We ran HSE06 on a (100)-oriented surface of Au4In2SnSb (#139) (5.6 Å thick film) (remark: doubtful: it includes the strain energy of another functional's geometry) and found that its surface energy per unit area is 0.39 J/m2.
We ran N12 on the (101) surface of Hf5NbFe4 (P4/mmm) (9.2 Å film) (remark: doubtful: it includes the strain energy of another functional's geometry) and found that its surface energy per unit area is 2.85 J/m2.
We ran PBEsol on a (10-10)-oriented surface of CdSn3Se4 (#166) (4.8 Å thick film) and found that its surface energy per unit area is 0.30 J/m2.
We ran PBEsol on a (100)-oriented surface of Ca2MgPt2 (#71) (8.6 Å thick film) and found that its surface energy per unit area is 1.08 J/m2.
We ran SevenNet-l3i5 (machine-learned potential) on a (001)-oriented surface of TaTi2O6 (#136) (13.4 Å thick film) and found that its surface energy per unit area is 1.16 J/m2.
We ran SevenNet-l3i5 (machine-learned potential) on a (010)-oriented surface of V11Cr (#65) (6.3 Å thick film) and found that its surface energy per unit area is 2.57 J/m2.
We ran MS1 on a (0001)-oriented surface of palladium (Pd) (#166) (13.6 Å thick film) and found that its surface energy per unit area is 1.41 J/m2. Experimentally, Pd (fcc, Fm-3m) has a mean surface energy of 2.1 J/m².
We ran HSE06 on a (100)-oriented surface of Ti4N3 (#139) (6.3 Å thick film) (remark: doubtful: it includes the strain energy of another functional's geometry) and found that its surface energy per unit area is 1.60 J/m2.
When a (11-20)-oriented surface of Ti2Mo3 (#166) (13.2 Å thick film) is calculated with HSE06 (remark: doubtful: it includes the strain energy of another functional's geometry), the surface energy per unit area is 2.58 J/m2.
When a (101)-oriented surface of La2NiAl4Ge2 (#139) (16.6 Å thick film) is calculated with LDA (remark: doubtful: it includes the strain energy of another functional's geometry), the surface energy per unit area is 1.30 J/m2.
When the (100) surface of TiAgAl2 (I-4m2) (9.7 Å film) is calculated with r2SCAN+SOC, the surface energy per unit area is 1.73 J/m2.
When a (11-20)-oriented surface of InGa3AsSb3 (#160) (6.5 Å thick film) is calculated with LDA (remark: doubtful: it includes the strain energy of another functional's geometry), the surface energy per unit area is 0.62 J/m2.